LAO (space group Imma, orthorhombic)
functional: GGA-PBEsol
remark: doubtful: it includes the strain energy of another functional's geometry
energy difference ΔE with respect to the I4/mcm phase: -0.20 meV/atom